formation of Al(CH<sub>3</sub>CH(CH<sub>2</sub>)CH<sub>3</sub>)2* and acac* from (acac)Al(CH<sub>3</sub>CH(CH<sub>2</sub>)CH<sub>3</sub>)2* on RuAl(110) terminated by both Al and Ru atoms, acac: acetylacetonate | RPBE//rev-vdW-DF2 (remark: this method puts whole depositions too far uphill) | reaction energy for separately adsorbed reactants and products 0.09 eV
Ta (Im-3m), kink in the step along [001] on the (110) surface, unreconstructed, from the vicinal (14 7 -1) surface with kinks 11.5 Å apart and terraces 7.0 Å wide, for the Ta atom with 12 neighbours within 3.41 Å | GGA-PBEsol | z − z<sub>bulk</sub> (z along the outward normal of the vicinal surface) 0.05 Å | mean bond-length relaxation (d − d<sub>bulk</sub>)/d<sub>bulk</sub> -0.3 % | occupied d-band center relative to the Fermi level -1.71 eV
unfunctionalized GaN(10-10), ordered monolayer of the phosphonic acid C12H27O3P (R-PO(OH)2 → RPO3H* + H*, R = dodecyl, H* on a surface anion), 4.06 molecules/nm², 2 per cell | optB88-vdW on rev-vdW-DF2 geometries (remark: not checked against measurements; protons moved, so the layer isn't quite the equation's product) | grafting energy per molecule from the vapour onto the ungrafted surface (favourable when negative) -5.76 eV
S on the clean (-111) surface of monoclinic HfO<sub>2</sub>, adsorbate density 0.76 nm^-2 | r²SCAN+rVV10 | adsorbate net charge from Bader analysis -0.13 e | vacuum energy level shift on adsorption 0.06 eV | adsorbate magnetic moment, Hirshfeld spin analysis, magnitude 0.00 μB
hafnium(III) nitride (Fm-3m, No. 225), Pd diffusion by exchange with a vacancy, substitutional on the N site, paired with V_N | RPBE on r²SCAN geometries (remark: not checked against measurements) | solute–vacancy binding enthalpy at 0 K (positive when the pair is bound) 0.03 eV
rutile tin(IV) oxide, Pt substituting for Sn, charge +1, spin 1/2, about D2h symmetry, nucleus: Sn with 6 O at 2.05 to 2.16 Å, 3.73 Å from the atom with the most spin, mean of 4 alike | PBEsol on HSE06 geometries (remark: the isotropic part lacks core polarization) | a<sub>iso</sub>(¹¹⁹Sn) 41.7 MHz | ¹¹⁹Sn dipolar hyperfine coupling T (A∥ = a<sub>iso</sub> + 2T) 1.15 MHz
cluster of 2 antimony atoms on the bare (001) face of C54 TiSi<sub>2</sub>, lowest energy found, reactions with the surface allowed | RPBE (remark: the same calculation in r2SCAN+rVV10 missed its lab check; it reacts with the surface, and a lower structure may well be missing; the thin slab distorts; the surface is metastable, as it has a lower form) | cluster binding energy per atom vs. separated adatoms on the surface (positive = bound) -0.39 eV | E<sub>b</sub>/n relative to isolated gas-phase atoms (positive = bound) 3.02 eV
scandium-doped tetragonal HfO<sub>2</sub> (space group P42/nmc) with Sc on 6.25% of its cation sites and compensating vacancies on 1.56% of its O sites, film constrained in plane to the (001) net of the polar phase, biaxially strained by -2%, own lowest-energy orientation, alloy modeled by one Hf<sub>30</sub>Sc<sub>2</sub>O<sub>63</sub> SQS | GGA-PBEsol (remark: the same calculation in r2SCAN+rVV10 missed its lab check) | energy above the polar Pca2_1 film 47.0 meV per formula unit
diffusion of the interstitial N along the coincidence interface of Al-terminated θ-CuAl2(001) with two sheets of graphene, commensurate 3:20 surface cells, θ = 15°, ε(graphene) = 3.5%, -0.4% | rev-vdW-DF2 (remark: the same calculation in r2SCAN missed its lab check; an idealized interface) | energy of the defect at the boundary minus that of the same defect in bulk CuAl<sub>2</sub> 0.20 eV
clean Ni(111), ordered monolayer of the thiol C11H25NS (R-SH → RS* + ½ H2, R = 11-aminoundecyl) | rev-vdW-DF2 (remark: not checked against measurements; a small difference, which magnifies errors) | differential reaction energy per molecule from 3.85 to 4.81 molecules/nm² (negative = favorable) -2.5 eV | differential reaction energy per molecule from 4.81 to 5.50 molecules/nm² (negative = favorable) -3.1 eV
α-aluminum(III) oxide (R-3c, No. 167), F substituting for O adjacent to an interstitial H atom, net spin moment: 1 μB for charge +3, 0 μB for charge +2, metastable defect configuration for charge +3 | HSE (remark: the pair isn't bound at some charges) | mass-weighted lattice relaxation ΔQ between the +3 and +2 charge states 1.62 amu^½ Å | largest single-atom relaxation between charge states +3 and +2 0.16 Å
h-BN-like bulk Al<sub>0.75</sub>Sc<sub>0.25</sub>N (layers kept flat) with 4.17% cation-site Si and 4.17% anion-site C substitution, zero stress, one Al<sub>34</sub>Sc<sub>12</sub>Si<sub>2</sub>C<sub>2</sub>N<sub>46</sub> special quasirandom structure (SQS) | r²SCAN (remark: the same calculation in HSE06 missed its lab check) | calculated electronic band gap (counting any defect levels) 2.10 eV
4H-SiC(000-1) with one H on each top C atom, recoil ejection of Si from the surface, 17.81 eV Si recoil perpendicular to and away from the surface, site 1.70 Å below the outermost atom, 4 Si–C surface bonds, cell area 0.98 nm², 0 K, one run | r²SCAN molecular dynamics | surface-normal KE of Si (t = 4.98 fs) 15.49 eV | surface-normal KE of Si (t = 10.49 fs) 12.21 eV | surface-normal KE of Si (t = 15.54 fs) 10.61 eV | surface-normal KE of Si (t = 22.23 fs) 7.84 eV | surface-normal KE of Si (t = 30.23 fs) 4.76 eV | surface-normal KE of Si (t = 39.55 fs) 2.59 eV
RuO2 (P42/mnm), Cl trapped at a vacancy of Ru, Cl next to 1 O, including the vacancy's formation, Cl taken from HCl with release of H2, removed Ru referred to the pure element | r²SCAN (remark: not checked against measurements; run without spin, though r2SCAN would give the crystal moments) | solution energy without ZPE correction 6.71 eV | solution energy E<sub>sol</sub> including zero-point energy 6.72 eV
a-In–Ga–Zn–O with cation ratio In:Ga:Zn = 1:2:1, O atom (bonded to 2 In, 1 Ga and 1 Zn at 1.89 to 2.27 Å), sample 6, generated by quenching, no defect introduced | LAK on r²SCAN geometries (remark: such values missed their lab check; a learned potential made the glass) | ¹⁷O quadrupole coupling C_Q (eQV_zz/h) 1.39 MHz
surface-hydroxylated m-ZrO<sub>2</sub>(-111) (4.5 OH_br/nm²), surface Zr atom (bonded to 6 O, and to C of the adsorbate; 1.6 Å below the adsorbate-free surface's top heavy atom) beside intact adsorbed Pt(MeCp)Me3, 0.75 nm⁻² coverage | HSE06 ΔSCF on r²SCAN+rVV10 geometries (remark: its lab check passed, but had no case like this; less sure for a transition metal in a compound) | ΔBE(Zr 3d5/2) vs. the substrate peak -0.29 eV
hafnium metal (P6<sub>3</sub>/mmc, No. 194), Os diffusion by exchange with a vacancy, substitutional on the Hf site, paired with V_Hf | r²SCAN (remark: this method missed its lab check on differences between solutes) | activation energy of diffusion with equilibrium vacancies 3.39 eV | diffusion activation energy at constant vacancy concentration 0.87 eV
adsorbed Si<sub>2</sub>H<sub>6</sub> reacting with adsorbed Br to give adsorbed SiH<sub>3</sub>SiH<sub>2</sub> plus adsorbed HBr on the Si-terminated (10-12) surface of TaSi<sub>2</sub> precovered with 7.9 Br per nm², 1.53 nm² of surface per periodic cell | rev-vdW-DF2 (remark: this method missed its lab check on clean surfaces' barriers; the surface itself rearranges; an adsorbed state may be short-lived; the layer has a lower arrangement that the search missed; the barrier may be too high, as the path starts above the reactants' lowest state; the layer rearranges into a higher form than its reference, and a lower one may exist; may include a further rebuilding of the surface) | reverse activation barrier from the separately adsorbed products 1.09 eV
dissociation of adsorbed CH<sub>3</sub>OH into adsorbed CH<sub>2</sub>OH and H on CH<sub>3</sub>-precovered Ru(0001) (5.9 CH<sub>3</sub> per nm²), 1.02 nm² of surface per periodic cell | RPBE//rev-vdW-DF2 (remark: the reactant is unbound in this method, so this means little) | activation energy from the adsorbed reactant 0.91 eV
C-type yttrium sesquioxide, F substituting for O adjacent to Si substituting for Y, charge 0, C1 symmetry, local vibrational mode: the highest of 3 | r²SCAN (remark: its lab check passed, but had no case like this) | harmonic frequency 758 cm⁻¹ | wavenumber ν̃ in the harmonic approximation (Si-30 replacing Si-28 on the defect's Si site) 749 cm⁻¹ | ω<sub>harm</sub> (¹⁶O→¹⁸O, one O at 1.70 Å from defect Si) 756 cm⁻¹
tungstenite (tungsten(IV) sulfide) (P6<sub>3</sub>/mmc, No. 194), Nb substituting for W adjacent to an interstitial H atom, 2H polytype, at the measured lattice, charge 0, C2v symmetry, atom: the defect's H, with 2 W and 1 Nb as neighbours | r²SCAN | on-site force constant along the stiffest axis (all other atoms fixed) 9.65 eV/Å² | second-largest eigenvalue of the single-atom Hessian (all other atoms frozen) 9.35 eV/Å² | on-site IFC (softest axis, other atoms fixed) 2.07 eV/Å² | ΔZPE (H − D, harmonic approximation) 71 meV
polar o-HfO<sub>2</sub> co-doped on the cation sublattice with Ca (6.25%) and Ta (12.5%), 0 GPa, one Hf<sub>26</sub>Ta<sub>4</sub>Ca<sub>2</sub>O<sub>64</sub> quasirandom supercell, spatially uniform +P to −P switching, cross-plane oxygen motion through Pbcm | r²SCAN (remark: not checked against measurements) | ferroelectric switching barrier 169.7 meV per formula unit | ΔE between final and initial polarization states, E<sub>final</sub> − E<sub>initial</sub>, with dopants kept on their original sites 2.8 meV per formula unit | ½ΔP on switching, c-axis component 70.4 μC cm⁻²
bare Au(111), band of the antisymmetric deformation of CH3 bonded to Si (mixed with the umbrella of CH3 bonded to N; 7 modes per cell) at the reacting site after the step SiMe3(NMe2) → SiMe3* + NMe2*, 1.2 nm² cell | r²SCAN+rVV10 (remark: such values missed their lab check in r2SCAN+rVV10; the real surface's full reconstruction is left out; the product may have lower forms) | mean harmonic wavenumber weighted by IR intensity 1433 cm⁻¹ | harmonic band position after H → D exchange 1045 cm⁻¹
indium monophosphide (P6<sub>3</sub>mc, No. 186), B4 structure, tensile axis ∥ [10-10], uniaxial stress state | r²SCAN | true tensile stress σ at ε = 1% 0.93 GPa | true tensile stress σ at ε = 2.5% 2.32 GPa | true tensile stress σ at ε = 5% 4.57 GPa | true tensile stress σ at ε = 7.5% 6.70 GPa | true tensile stress σ at ε = 10% 8.62 GPa | true tensile stress σ at ε = 12.5% 10.3 GPa
gas-phase ion-pair formation e⁻ + SbMe2(tBu) → SbMe(tBu)⁺ + CH3⁻ + e⁻ | PBE0-D3(BJ)//ωB97X-D3(BJ) (remark: not checked against measurements) | 0 K thermochemical threshold energy 9.68 eV
amorphous HfO<sub>2</sub> film on amorphous InGaZn<sub>4</sub>O<sub>7</sub>, O atom (bonded to 3 Hf at 2.05 to 2.43 Å; 4.3 Å into the amorphous HfO2 from the interface) in a stack | r²SCAN ΔSCF on HSE06 geometries (remark: atoms' shifts narrowly missed their lab check; one small model of the interface) | E<sub>B</sub> − ⟨E<sub>B</sub>⟩ for O 1s (average taken inside the amorphous HfO<sub>2</sub>) -0.32 eV
amorphous In-Ga oxide (In:Ga = 3:1), O atom (bonded to 2 In and 1 Ga; to 1 In and 2 Ga without the defect; 2.52 Å from the defect) at interstitial H (charge -1; as H on metal; nearest metals Ga at 1.6 Å, In at 2.3 Å, In at 3.0 Å, Ga at 3.4 Å and In at 3.5 Å) | r²SCAN (remark: such values missed their lab check; a learned potential made the glass; usually not the lowest form at this charge; includes a lasting rearrangement of the glass) | ¹⁷O quadrupole coupling C_Q (eQV_zz/h) 4.93 MHz | electric field gradient asymmetry parameter 0.89
polar orthorhombic (Pca21) Hf0.5Zr0.5O2 with Zn on 3.12% of the cation sites and compensating vacancies on 1.56% of the O sites, (001) film at 0% biaxial strain, one quasi-random Zr16Hf15ZnO63 cell, uniform polarization reversal with oxygen crossing the cation planes, through Pbcm | HSE06 on r²SCAN+rVV10 geometries | calculated electronic band gap (at the transition state) 4.91 eV
wurtzite zinc monoxide (P6<sub>3</sub>mc, No. 186), S substituting for O adjacent to a Zn monovacancy, charge 0, Cs symmetry, local vibrational mode: the 3rd highest of 4 found about its light atoms, in a phonon gap | r²SCAN (remark: its lab check passed, but had no case like this) | harmonic frequency 345 cm⁻¹ | harmonic frequency with ³⁴S substituted for the defect's ³²S 342 cm⁻¹ | ω<sub>harm</sub> (¹⁶O→¹⁸O, one O at 1.75 Å from defect S) 335 cm⁻¹
Si(111)–OH (one OH per topmost Si) after F substitution at 2.6 sites per nm², reaction OH(surface) + 1/2 F2(g) → F(surface) + 1/2 O2(g) + 1/2 H2(g), simulation cell with a 1.15 nm² cross-section parallel to the surface | HSE06//r²SCAN+rVV10 (remark: r2SCAN+rVV10 missed its lab check on metals) | mean energy of reaction for building up this coverage from zero -0.63 eV
CHC(CF<sub>3</sub>)O + O → CC(CF<sub>3</sub>)O + OH reaction with all species adsorbed on Rh(100) | harmonic transition-state theory on rev-vdW-DF2 (remark: this method missed its lab check on barriers) | log10 of the forward rate constant in s⁻¹ at 200 °C, per site at unit coverages 4.5 | log10 of the forward rate constant in s⁻¹ at 300 °C, per site at unit coverages 5.9 | log10 of the forward rate constant in s⁻¹ at 400 °C, per site at unit coverages 6.9 | log10 of the reverse rate constant in s⁻¹ at 300 °C, per site at unit coverages 7.3
TS2 of the aqueous SiF<sub>3</sub>-OSi(OH)<sub>3</sub> + H2O reaction (Si–O cleavage, cluster model of SiO<sub>2</sub>), 6 further explicit waters, in pure water, associative path; at this point: H transfer | B3LYP-D4/C-PCM | interatomic distance r(Si-O) for the bond to the departing group 1.639 Å | unsigned wavenumber of the imaginary mode 464 cm⁻¹